{"formula": "cesium potassium osmium oxide Cs2KOsO6", "sg": "Pmn2_1, No. 31", "xc": "r2SCAN", "formation energy [eV per atom]": -1.44}